DFT results

[r2SCAN] Ti3Ni16Ru4P6 in Cm: √⟨v_F²⟩ = 1.00 10⁵ m/s